Task: estimate the RPBE result for a single W adatom on Cu(100) with 0.25 ML Mn substituted into the top layer (remark: not checked against measurements; the adatom is metastable, as it's lower once it enters or rearranges the surface; functionals disagree on its spin; the added element's arrangement is assumed).
Answer: energy barrier for the exchange mechanism with a surface atom 0.636 eV